Computed values

r²SCAN predicts that diffusion of interstitial Br in CuAl2 in I4/mcm, No. 140 (highest saddle point for 3D diffusion, Br coordinated by 4 Al and 4 Cu, host Al displaced from lattice sites) has a d_min(Br-Al) of 2.38 angstrom, a d_min(Br-Cu) of 2.45 angstrom and a d(Br–V_Al) with the vacancy at the nearest ideal Al site of 0.37 angstrom.